First-principles data

ScNi3Ga2 [C2/m], spin-restricted
functional: DFT-r2SCAN
ΔE_f: -0.53 eV atom⁻¹

Ca2AsI [R-3m]
functional: DFT-HSE06
ΔE_f: -1.55 eV atom⁻¹

Zn2SiS4 [I-4]
functional: r2SCAN+rVV10
ΔE_f: -0.87 eV atom⁻¹

CaLa2Se4 [I-42d]
functional: DFT-r2SCAN
ΔE_f: -2.33 eV atom⁻¹

Ba4Ge2Te5Se3 [P1]
functional: DFT-r2SCAN
ΔE_f: -1.39 eV atom⁻¹

Er2(SeO3)3 [P-1]
functional: DFT-r2SCAN
ΔE_f: -2.06 eV atom⁻¹

Zr3O3N2 [Cmcm]
functional: DFT-r2SCAN
ΔE_f: -2.91 eV atom⁻¹

HeV8C8 [F-43m], no spin
functional: DFT-r2SCAN
ΔE_f: -0.12 eV atom⁻¹

Au2Sb3 [R-3m]
functional: r2SCAN+rVV10
ΔE_f: -0.01 eV atom⁻¹

Mn2FeGe [F-43m]
functional: DFT-r2SCAN
ΔE_f: -0.05 eV atom⁻¹

Pd5Se2 [C2/c]
functional: r2SCAN+rVV10
ΔE_f: -0.21 eV atom⁻¹

Sc7NbB24O48 [P1]
functional: DFT-r2SCAN
ΔE_f: -2.82 eV atom⁻¹

Sc2HfS4 [C2/m]
functional: r2SCAN+rVV10
ΔE_f: -2.05 eV atom⁻¹

ScTi [Pbcm]
functional: r2SCAN+rVV10
ΔE_f: 0.05 eV atom⁻¹

9R-BaMnO3 [R-3m]
functional: DFT-HSE06
ΔE_f: -2.30 eV atom⁻¹

ZrTiAl [P63/mmc]
functional: DFT-r2SCAN
ΔE_f: -0.36 eV atom⁻¹

MgAg6Al3 [P21/m]
functional: DFT-r2SCAN
ΔE_f: -0.07 eV atom⁻¹

Ti3Ag2 [I4/mmm]
functional: DFT-r2SCAN
ΔE_f: -0.01 eV atom⁻¹

Li2CdSnSe4 [Pna21]
functional: r2SCAN+rVV10
ΔE_f: -0.91 eV atom⁻¹

MgMoO4 [P-1]
functional: DFT-r2SCAN
ΔE_f: -2.49 eV atom⁻¹
expt.: MgMoO4 (C2/m): formation enthalpy -329.9 kcal/mol (298 K)

MgBe2Te3 [Cc]
functional: vdW-DF3-opt2
ΔE_f: -0.49 eV atom⁻¹

K4SeCl2 [I4_1/amd]
functional: r2SCAN+rVV10
ΔE_f: -1.82 eV atom⁻¹

Ag16In8B8SeS31 [P1]
functional: DFT-r2SCAN
ΔE_f: -0.45 eV atom⁻¹

Cu2GaSe3 [Cc]
functional: DFT-HSE06
ΔE_f: -0.45 eV atom⁻¹